* amorphous InGaZnO4 (cooled at 3 K/ps), O atom (neighbours Ga at 1.81 Å (which has 3 O), In at 2.15 Å (6 O), In at 2.23 Å (5 O); 2.15 Å from the defect) at an O vacancy (charge +1; the missing O was bonded to 2 In, 1 Ga and 1 Zn; nearest metals Ga at 1.5 Å, Zn at 2.0 Å, In at 2.1 Å, In at 2.6 Å and Zn at 3.3 Å): LAK on r²SCAN geometries (remark: not checked against measurements; a learned potential made the glass; this form is never the stable one in HSE06) ¹⁷O isotropic hyperfine coupling constant -61.0 MHz, ¹⁷O hyperfine principal value (smallest in magnitude) -41.0 MHz, principal ¹⁷O HFCC (middle in magnitude) -41.0 MHz, principal ¹⁷O HFCC (largest in magnitude) -102 MHz
* Ga2O3 (amorphous), O atom (neighbours Ga at 1.84 Å (which has 4 O), Ga at 1.85 Å (4 O), Ga at 2.09 Å (4 O); 2.84 Å from the defect) at an O vacancy holding one H (charge 0; as H on metal; the missing O was bonded to 3 Ga; nearest metals Ga at 1.8 Å, Ga at 1.8 Å, Ga at 2.5 Å, Ga at 3.1 Å and Ga at 3.4 Å): DFT-r2SCAN (remark: not checked against measurements; a learned potential made the glass; this form is never the stable one in HSE06) ¹⁷O isotropic hyperfine coupling constant -93.0 MHz, ¹⁷O hyperfine principal value (smallest in magnitude) -82.0 MHz, principal ¹⁷O HFCC (middle in magnitude) -83.0 MHz, principal ¹⁷O HFCC (largest in magnitude) -115 MHz
* In2O3 (amorphous), O atom (neighbours In at 2.11 Å (which has 5 O), In at 2.19 Å (6 O), In at 2.31 Å (6 O), In at 2.37 Å (4 O); 3.1 Å from the defect) at an O vacancy (charge +1; the missing O was bonded to 4 In; nearest metals In at 2.0 Å, In at 2.3 Å, In at 2.4 Å, In at 2.8 Å and In at 4.0 Å): DFT-r2SCAN (remark: not checked against measurements; a learned potential made the glass; it may ionize in a larger cell; this form is never the stable one in HSE06) ¹⁷O isotropic hyperfine coupling constant -69.0 MHz, ¹⁷O hyperfine principal value (smallest in magnitude) -53.0 MHz, principal ¹⁷O HFCC (middle in magnitude) -54.0 MHz, principal ¹⁷O HFCC (largest in magnitude) -99.0 MHz
* amorphous In-Ga-Zn oxide (In:Ga:Zn = 5:1:6), O atom (neighbours Ga at 1.88 Å (which has 5 O), Zn at 2.00 Å (4 O), In at 2.12 Å (6 O); 2.57 Å from the defect) at an O vacancy holding two H (charge +1; as two H on metals; the missing O was bonded to 4 Zn; nearest metals Zn at 1.8 Å, Zn at 1.9 Å, Zn at 1.9 Å, Zn at 2.1 Å and Ga at 3.5 Å): DFT-r2SCAN (remark: a learned potential made the glass; the structure isn't a minimum in HSE06; this form is never the stable one in HSE06) ¹⁷O isotropic hyperfine coupling constant -15.9 MHz, ¹⁷O hyperfine principal value (smallest in magnitude) -4.3 MHz, principal ¹⁷O HFCC (middle in magnitude) -4.4 MHz, principal ¹⁷O HFCC (largest in magnitude) -39.1 MHz
* amorphous In-Zn oxide (In:Zn = 1:2), O atom (neighbours In at 2.08 Å (which has 5 O), In at 2.17 Å (4 O), In at 2.19 Å (5 O); 2.56 Å from the defect) at an O vacancy (charge +1; the missing O was bonded to 2 In and 2 Zn; nearest metals In at 1.7 Å, Zn at 2.2 Å, Zn at 2.5 Å, In at 2.6 Å and Zn at 2.9 Å): HSE06 on r²SCAN geometries (remark: not checked against measurements; a learned potential made the glass; it may ionize in a larger cell; this form is never the stable one in HSE06) ¹⁷O isotropic hyperfine coupling constant -56.1 MHz, ¹⁷O hyperfine principal value (smallest in magnitude) -43.6 MHz, principal ¹⁷O HFCC (middle in magnitude) -43.8 MHz, principal ¹⁷O HFCC (largest in magnitude) -80.7 MHz
* amorphous Ga-Zn oxide (Ga:Zn = 5:1), O atom (neighbours Ga at 1.80 Å (which has 3 O), Ga at 2.04 Å (5 O), Ga at 2.09 Å (5 O); 2.95 Å from the defect) at an O vacancy (charge +1; the missing O was bonded to 3 Ga and 1 Zn; nearest metals Ga at 1.6 Å, Ga at 1.9 Å, Zn at 2.6 Å, Ga at 2.8 Å and Ga at 3.6 Å): LAK on r²SCAN geometries (remark: not checked against measurements; a learned potential made the glass; this form is never the stable one in HSE06) ¹⁷O isotropic hyperfine coupling constant -41.2 MHz, ¹⁷O hyperfine principal value (smallest in magnitude) -19.8 MHz, principal ¹⁷O HFCC (middle in magnitude) -20.9 MHz, principal ¹⁷O HFCC (largest in magnitude) -82.9 MHz
* amorphous Ga-Zn oxide (Ga:Zn = 1:1), O atom (neighbours Ga at 1.79 Å (which has 3 O), Zn at 1.94 Å (5 O), Zn at 1.97 Å (4 O); 2.89 Å from the defect) at an O vacancy (charge +1; the missing O was bonded to 3 Ga; nearest metals Ga at 1.6 Å, Ga at 1.9 Å, Ga at 2.7 Å, Zn at 3.2 Å and Zn at 3.2 Å): LAK on r²SCAN geometries (remark: not checked against measurements; a learned potential made the glass; this form is never the stable one in HSE06) ¹⁷O isotropic hyperfine coupling constant -24.6 MHz, ¹⁷O hyperfine principal value (smallest in magnitude) -8.0 MHz, principal ¹⁷O HFCC (middle in magnitude) -8.5 MHz, principal ¹⁷O HFCC (largest in magnitude) -57.3 MHz
* amorphous gallium zinc oxide with an atomic Ga:Zn ratio of 1:5, O atom (neighbours Zn at 1.96 Å (which has 3 O), Zn at 2.01 Å (3 O), Zn at 2.03 Å (4 O), Zn at 2.20 Å (4 O); 2.89 Å from the defect) at an O vacancy (charge +1; the missing O was bonded to 4 Zn; nearest metals Zn at 1.6 Å, Zn at 2.1 Å, Zn at 2.7 Å, Zn at 2.7 Å and Ga at 3.2 Å): DFT-r2SCAN (remark: not checked against measurements; a learned potential made the glass; this form is never the stable one in HSE06) ¹⁷O isotropic hyperfine coupling constant -67.7 MHz, ¹⁷O hyperfine principal value (smallest in magnitude) -57.7 MHz, principal ¹⁷O HFCC (middle in magnitude) -58.0 MHz, principal ¹⁷O HFCC (largest in magnitude) -87.4 MHz
* amorphous InGaZnO_x (In/Ga/Zn molar ratio 1/3/2), O atom (neighbours Ga at 1.92 Å (which has 4 O), Zn at 2.00 Å (4 O), In at 2.17 Å (4 O), Zn at 2.19 Å (4 O); 3.05 Å from the defect) at an O vacancy (charge +1; the missing O was bonded to 2 In and 1 Ga; nearest metals In at 1.6 Å, In at 2.3 Å, Ga at 2.8 Å, Zn at 3.3 Å and Ga at 3.4 Å): HSE06 on r²SCAN geometries (remark: not checked against measurements; a learned potential made the glass; this form is never the stable one in HSE06) ¹⁷O isotropic hyperfine coupling constant -39.6 MHz, ¹⁷O hyperfine principal value (smallest in magnitude) -32.8 MHz, principal ¹⁷O HFCC (middle in magnitude) -33.0 MHz, principal ¹⁷O HFCC (largest in magnitude) -52.8 MHz
* amorphous InGaZnO_x (In/Ga/Zn molar ratio 2/3/1), O atom (neighbours Ga at 1.87 Å (which has 3 O), Ga at 1.87 Å (4 O), Ga at 1.96 Å (4 O); 3.08 Å from the defect) at an O vacancy (charge +1; the missing O was bonded to 2 In and 2 Ga; nearest metals Ga at 1.8 Å, Ga at 2.1 Å, In at 2.2 Å, In at 2.5 Å and Zn at 3.3 Å): HSE06 on r²SCAN geometries (remark: not checked against measurements; a learned potential made the glass; this form is never the stable one in HSE06) ¹⁷O isotropic hyperfine coupling constant -57.8 MHz, ¹⁷O hyperfine principal value (smallest in magnitude) -50.2 MHz, principal ¹⁷O HFCC (middle in magnitude) -50.8 MHz, principal ¹⁷O HFCC (largest in magnitude) -72.3 MHz
* amorphous InGaZnO_x (In/Ga/Zn molar ratio 4/2/3), O atom (neighbours Zn at 2.00 Å (which has 4 O), In at 2.19 Å (5 O), In at 2.21 Å (4 O), In at 2.23 Å (6 O); 3.14 Å from the defect) at an O vacancy (charge +1; the missing O was bonded to 1 In and 2 Ga; nearest metals Ga at 1.8 Å, In at 1.9 Å, Ga at 2.9 Å, In at 3.0 Å and Zn at 3.3 Å): DFT-r2SCAN (remark: not checked against measurements; a learned potential made the glass; this form is never the stable one in HSE06) ¹⁷O isotropic hyperfine coupling constant -36.4 MHz, ¹⁷O hyperfine principal value (smallest in magnitude) -26.2 MHz, principal ¹⁷O HFCC (middle in magnitude) -26.4 MHz, principal ¹⁷O HFCC (largest in magnitude) -56.7 MHz
* amorphous In-Ga-Zn oxide (In:Ga:Zn = 1:3:6), O atom (neighbours Ga at 1.85 Å (which has 3 O), Zn at 2.02 Å (4 O), In at 2.18 Å (6 O); 3.07 Å from the defect) at an O vacancy (charge +1; the missing O was bonded to 1 In, 1 Ga and 2 Zn; nearest metals Ga at 1.9 Å, Zn at 2.0 Å, Zn at 2.3 Å, In at 2.8 Å and Ga at 3.5 Å): DFT-r2SCAN (remark: not checked against measurements; a learned potential made the glass; this form is never the stable one in HSE06) ¹⁷O isotropic hyperfine coupling constant -40.8 MHz, ¹⁷O hyperfine principal value (smallest in magnitude) -23.8 MHz, principal ¹⁷O HFCC (middle in magnitude) -24.1 MHz, principal ¹⁷O HFCC (largest in magnitude) -74.7 MHz
* amorphous indium gallium oxide with an atomic In:Ga ratio of 1:2, O atom (neighbours Ga at 1.94 Å (which has 5 O), In at 2.20 Å (5 O), In at 2.23 Å (6 O); H at 1.81 Å; 1.81 Å from the defect) with the most spin in its sphere at an O vacancy holding two H (charge +1; as two H on metals; the missing O was bonded to 1 In and 2 Ga; nearest metals Ga at 1.8 Å, In at 2.4 Å, In at 3.1 Å, Ga at 3.3 Å and Ga at 3.4 Å): LAK on r²SCAN geometries (remark: a learned potential made the glass; this form is never the stable one in HSE06) ¹⁷O isotropic hyperfine coupling constant -125 MHz, ¹⁷O hyperfine principal value (smallest in magnitude) -59.0 MHz, principal ¹⁷O HFCC (middle in magnitude) -61.0 MHz, principal ¹⁷O HFCC (largest in magnitude) -255 MHz
* amorphous InGaZnO_x (In/Ga/Zn molar ratio 1/2/1), O atom (neighbours Ga at 1.92 Å (which has 5 O), Zn at 1.94 Å (5 O), In at 2.28 Å (5 O), In at 2.29 Å (5 O); 2.97 Å from the defect) at an O vacancy (charge +1; the missing O was bonded to 3 In; nearest metals In at 2.0 Å, In at 2.2 Å, In at 2.8 Å, Ga at 3.3 Å and Ga at 3.9 Å): DFT-r2SCAN (remark: not checked against measurements; a learned potential made the glass; this form is never the stable one in HSE06) ¹⁷O isotropic hyperfine coupling constant -87.0 MHz, ¹⁷O hyperfine principal value (smallest in magnitude) -72.0 MHz, principal ¹⁷O HFCC (middle in magnitude) -72.0 MHz, principal ¹⁷O HFCC (largest in magnitude) -116 MHz
* amorphous InGaZnO_x (In/Ga/Zn molar ratio 1/1/2), O atom (neighbours Ga at 1.88 Å (which has 4 O), Zn at 2.06 Å (4 O), In at 2.11 Å (5 O); 2.51 Å from the defect) at an O vacancy holding two H (charge +1; as two H on metals; the missing O was bonded to 1 Ga and 2 Zn; nearest metals Ga at 1.9 Å, Zn at 2.0 Å, Zn at 2.2 Å, Zn at 3.2 Å and Ga at 3.3 Å): DFT-r2SCAN (remark: a learned potential made the glass; the structure isn't a minimum in HSE06; this form is never the stable one in HSE06) ¹⁷O isotropic hyperfine coupling constant -9.7 MHz, ¹⁷O hyperfine principal value (smallest in magnitude) 4.0 MHz, principal ¹⁷O HFCC (middle in magnitude) 4.3 MHz, principal ¹⁷O HFCC (largest in magnitude) -37.4 MHz
* amorphous InGaZnO_x (In/Ga/Zn molar ratio 2/1/2), O atom (neighbours Ga at 1.95 Å (which has 5 O), Zn at 2.08 Å (4 O), In at 2.15 Å (4 O), In at 2.46 Å (6 O); 2.68 Å from the defect) at an O vacancy (charge +1; the missing O was bonded to 1 In, 1 Ga and 1 Zn; nearest metals Ga at 1.7 Å, Zn at 2.0 Å, In at 2.1 Å, In at 3.3 Å and Zn at 3.4 Å): HSE06 on r²SCAN geometries (remark: not checked against measurements; a learned potential made the glass; the structure isn't a minimum in HSE06; this form is never the stable one in HSE06) ¹⁷O isotropic hyperfine coupling constant -54.4 MHz, ¹⁷O hyperfine principal value (smallest in magnitude) -38.0 MHz, principal ¹⁷O HFCC (middle in magnitude) -38.6 MHz, principal ¹⁷O HFCC (largest in magnitude) -86.6 MHz
* amorphous In-Ga oxide (In:Ga = 3:1), O atom (neighbours Ga at 1.80 Å (which has 3 O), In at 2.20 Å (6 O), In at 2.22 Å (6 O); 2.91 Å from the defect) at an O vacancy (charge +1; the missing O was bonded to 1 In and 2 Ga; nearest metals Ga at 1.7 Å, In at 2.1 Å, Ga at 2.4 Å, Ga at 2.7 Å and Ga at 3.5 Å): HSE06 on r²SCAN geometries (remark: not checked against measurements; a learned potential made the glass; this form is never the stable one in HSE06) ¹⁷O isotropic hyperfine coupling constant -47.4 MHz, ¹⁷O hyperfine principal value (smallest in magnitude) -26.4 MHz, principal ¹⁷O HFCC (middle in magnitude) -27.2 MHz, principal ¹⁷O HFCC (largest in magnitude) -88.6 MHz